According to r2SCAN meta-GGA, CaRuRh (Cmcm) has a density ρ of 7.68 g/cm3, an E_compound − E_competing phases of 56 meV per atom, an E_coh per atom of 4.81 eV per atom and a density of states at the Fermi level of 0.81 per eV per atom.
At the r²SCAN+rVV10 level, CsCrCl3 (P21/c) shows an E_form of -1.85 eV per atom.